Computed values

Calculations on a free-standing (101) film of 5 cation layers cut from tetragonal (P42/nmc) Hf0.5Zr0.5O2 (indexed on a 3.6 × 3.6 × 5.2 Å cell, Hf and Zr in alternate planes, at +3% biaxial strain, bare) with r2SCAN+rVV10 (remark: not checked against measurements) yield an in-plane stress along the cell's 7.37 Å edge (of the equally strained bulk crystal, positive if tensile) of 8.69 GPa, an in-plane stress perpendicular to the cell's 7.37 Å edge (of the equally strained bulk crystal, positive if tensile) of 3.81 GPa and an in-plane shear stress magnitude along the cell's 7.37 Å edge (of the equally strained bulk crystal) of 0.00 GPa.